Simulation summary

Calculations on the titanium tantalum carbide Ti<sub>5</sub>TaC<sub>6</sub> (space group No. 12) with DFT-r2SCAN yield a density of 6.61 g/cm³, an energy above competing phases of -3 meV/atom, a cohesive energy of 7.40 eV/atom and a states at Fermi level of 0.18 per eV per atom.
Calculations on Ni3Pt (space group P63/mmc) with DFT-r2SCAN yield a density of 12.90 g/cm³, an energy above competing phases of 33 meV/atom, a cohesive energy of 4.97 eV/atom and a states at Fermi level of 0.91 per eV per atom.
With DFT-r2SCAN, we obtain for Ag<sub>2</sub>BeSiO<sub>4</sub> (space group No. 29) a density of 5.92 g/cm³, an energy above competing phases of 26 meV/atom and a cohesive energy of 5.11 eV/atom.
With r²SCAN+U, we obtain for the titanium tin oxide Ti<sub>3</sub>SnO<sub>8</sub> (space group No. 3) a density of 5.06 g/cm³ and an energy above competing phases of 20 meV/atom.
Calculations on Y2Pt5Ga4 (space group P-3m1) with MS2 yield a density of 11.90 g/cm³ and a states at Fermi level of 0.44 per eV per atom.
Calculations on NdO (neodymium monoxide) (space group No. 225) with DFT-r2SCAN yield a density of 8.38 g/cm³, an energy above competing phases of 65 meV/atom and a states at Fermi level of 0.39 per eV per atom.
Measurements on NaAl(CO3)(OH)2 (Imma) find a density of 2.4 g/cm³ (dawsonite). Calculations on NaAl(CO<sub>3</sub>)(OH)<sub>2</sub> (dihydroxyaluminum sodium carbonate) (space group No. 74) with DFT-r2SCAN yield a density of 2.45 g/cm³ and a cohesive energy of 5.09 eV/atom.
With DFT-r2SCAN, we obtain for Tl<sub>2</sub>UO<sub>4</sub> (thallium uranate) (space group No. 139) a density of 8.98 g/cm³, an energy above competing phases of 13 meV/atom and a cohesive energy of 5.26 eV/atom.
With DFT-r2SCAN, we obtain for Rh2NiAl (space group Fm-3m) a density of 9.39 g/cm³, an energy above competing phases of 22 meV/atom, a cohesive energy of 5.34 eV/atom and a states at Fermi level of 0.86 per eV per atom.
Calculations on BaAgTeF (space group P4/mmm) with r²SCAN+rVV10 yield a density of 6.51 g/cm³, an energy above competing phases of 42 meV/atom and a cohesive energy of 4.37 eV/atom.
Calculations on W<sub>3</sub>Te<sub>2</sub>Se<sub>4</sub> (space group No. 8) with r²SCAN+rVV10 yield a density of 9.18 g/cm³ and a cohesive energy of 4.98 eV/atom.
Calculations on the calcium iron nitride Ca<sub>2</sub>Fe<sub>2</sub>N<sub>3</sub> (space group No. 12) with DFT-r2SCAN yield a density of 4.20 g/cm³, an energy above competing phases of 6 meV/atom and a cohesive energy of 4.71 eV/atom.
Calculations on the lithium nickel oxide Li<sub>2</sub>Ni<sub>6</sub>O<sub>7</sub> (space group No. 166) with r²SCAN+U+rVV10 yield a density of 6.04 g/cm³ and an energy above competing phases of 9 meV/atom.
With r²SCAN+U, we obtain for the chromium niobium molybdenum oxide CrNbMo<sub>2</sub>O<sub>10</sub> (space group No. 31) a density of 3.46 g/cm³ and an energy above competing phases of 8 meV/atom.
Calculations on the titanium lead carbide Ti<sub>4</sub>Pb<sub>2</sub>C<sub>3</sub> (space group No. 164) with DFT-r2SCAN yield a density of 7.67 g/cm³, a cohesive energy of 5.93 eV/atom and a states at Fermi level of 0.466 per eV per atom.
With DFT-r2SCAN, we obtain for Pt<sub>3</sub>PbSn<sub>5</sub> intermetallic (space group No. 15) a density of 11.03 g/cm³, an energy above competing phases of 38 meV/atom, a cohesive energy of 4.41 eV/atom and a states at Fermi level of 0.31 per eV per atom.